Simulation summary

According to DFT (r2SCAN), Y4AlGe8 in Pmm2 has a minimum aluminum–germanium bond distance d_min of 2.40 Å, a minimum Ge–Ge interatomic distance of 2.56 Å and a minimum yttrium–germanium bond distance d_min of 2.95 Å.
According to r²SCAN+rVV10, monoclinic CsAuSiSe3 in C2/m has a minimum silicon–selenium bond distance d_min of 2.26 Å, a minimum gold–selenium bond distance d_min of 2.42 Å and a minimum cesium–selenium bond distance d_min of 3.74 Å.
According to DFT (r2SCAN), Cu2TiSb in P4/mmm has a minimum Cu–Cu interatomic distance of 2.76 Å and a minimum titanium–antimony bond distance d_min of 2.76 Å.
At the r²SCAN+rVV10 level, monoclinic rubidium sodium indium bromide RbNa2InBr4 in P2/m shows a minimum sodium–bromine bond distance d_min of 2.97 Å, a minimum indium–bromine bond distance d_min of 3.30 Å and a minimum rubidium–bromine bond distance d_min of 3.34 Å.
At the DFT (r2SCAN) level, rhombohedral lithium bismuth phosphide Li6BiP in R-3m shows a minimum lithium–phosphorus bond distance d_min of 2.51 Å, a minimum Li–Li interatomic distance of 2.65 Å and a minimum lithium–bismuth bond distance d_min of 2.84 Å.
According to DFT (r2SCAN), Ti2NiPt in P4/mmm has a minimum titanium–nickel bond distance d_min of 2.71 Å and a minimum titanium–platinum bond distance d_min of 2.71 Å.
At the r²SCAN+U level, tetragonal potassium neptunium fluoride K3NpF8 in I4/mmm shows a minimum neptunium–fluorine bond distance d_min of 2.19 Å and a minimum potassium–fluorine bond distance d_min of 2.68 Å.
At the r²SCAN+rVV10 level, TlZnInI4 in P21/m shows a minimum zinc–iodine bond distance d_min of 2.59 Å, a minimum thallium–iodine bond distance d_min of 3.42 Å and a minimum indium–iodine bond distance d_min of 3.45 Å.
According to r²SCAN+U, rhombohedral lithium neptunium bromide LiNpBr6 in R-3 has a minimum neptunium–bromine bond distance d_min of 2.70 Å and a minimum lithium–bromine bond distance d_min of 2.78 Å.
At the DFT (r2SCAN) level, cubic MgHfRuIr intermetallic in F-43m shows a minimum hafnium–ruthenium bond distance d_min of 2.74 Å, a minimum magnesium–iridium bond distance d_min of 2.74 Å and a minimum magnesium–ruthenium bond distance d_min of 2.74 Å.
According to DFT (r2SCAN), cubic TiCu4Zn intermetallic in F-43m has a minimum Cu–Cu interatomic distance of 2.38 Å, a minimum copper–zinc bond distance d_min of 2.80 Å and a minimum titanium–copper bond distance d_min of 2.80 Å.
At the DFT (r2SCAN) level, orthorhombic BaRh2Ga3 intermetallic in Cmcm shows a minimum rhodium–gallium bond distance d_min of 2.50 Å and a minimum barium–gallium bond distance d_min of 3.29 Å.